DFT results

With DFT-r2SCAN, we obtain for La2MnIn8 (P4/mmm) an average Bader volume of La of 23.6 Å³, an average Bader volume of Mn of 16.1 Å³ and an average Bader volume of In of 27.8 Å³.
With DFT-r2SCAN, we obtain for Zr4Cr4Si7 (I4/mmm) an electronic density of states at the Fermi level N(EF) of 0.51 per eV per atom.
Calculations on Na₂Mn(SeO₄)₂·2H₂O (P2₁/c) with r2SCAN+U yield a first-neighbor distance r(H–O) of 0.98 Å, a first-neighbor distance r(Se–O) of 1.63 Å, a first-neighbor distance r(Mn–O) of 2.15 Å and a first-neighbor distance r(Na–O) of 2.36 Å.
Calculations on Y(OH)₂Cl (P2₁/m) with r2SCAN+rVV10 yield an in-plane effective electron mass m*e,∥ of 1.2 mₑ, an electron DOS mass mde of 1.1 mₑ, an effective density of states for electrons at T = 300 K of 3e+19 per cm³, an energy separation to the next conduction band of 0.81 eV, a hole effective mass mh* of 1.7 mₑ and an intralayer hole effective mass of 1.3 mₑ.